Simulation summary

Q: What does r²SCAN give for the (100) surface of ZrIrPtZn (I-4m2) (6.1 Å film)?
A: The surface energy is 2.22 J/m².

Task: estimate the MACE-MPA-0 (machine-learned potential) result for Ga4La9(101) (I4/m, no. 87) (14.0 Å film).
Answer: surface energy 0.75 J/m²

Task: estimate the optB86b-vdW result for AlCa2Zn3(010) (Cm, no. 8) (8.9 Å film) (remark: doubtful: it includes the strain energy of another functional's geometry).
Answer: surface energy 1.10 J/m²

Task: estimate the PET-MAD-S 1.6 (machine-learned potential) result for Cl2Fr4O(100) (I4/mmm, no. 139) (5.8 Å film).
Answer: surface energy 0.06 J/m²

Task: estimate the HSE result for AsHf6Sb2(10-10) (P-62m, no. 189) (6.5 Å film) (remark: doubtful: it includes the strain energy of another functional's geometry).
Answer: surface energy 1.44 J/m²

Task: estimate the EAM (force field) result for the (001) surface of Ti5Mo (P-1) (6.6 Å film).
Answer: surface energy 1.29 J/m²

Q: What does DFT-LDA give for the (001) surface of Li2SnF6 (P42/mnm) (4.6 Å film)?
A: The surface energy is 0.49 J/m².

Q: What does r2SCAN+D3(BJ) give for the (101) surface of Rh5Zn4Si (P4/mmm) (11.6 Å film)?
A: The surface energy is 2.66 J/m².

Q: What does PET-OMat-S (machine-learned potential) give for Co2Fe2Ni(110) (I4mm, no. 107) (5.2 Å film)?
A: The surface energy is 2.46 J/m².

Task: estimate the r²SCAN result for the (100) surface of Y2Rh2Zn (C2/c) (19.1 Å film).
Answer: surface energy 1.40 J/m²

Q: What does MS-PBEl give for the (001) surface of Ba2GeO4 (I4/mmm) (12.9 Å film) (remark: doubtful: it includes the strain energy of another functional's geometry)?
A: The surface energy is 0.21 J/m².

Q: What does GGA-PBEsol give for C2TaZr(010) (Pmmn, no. 59) (6.8 Å film)?
A: The surface energy is 1.70 J/m².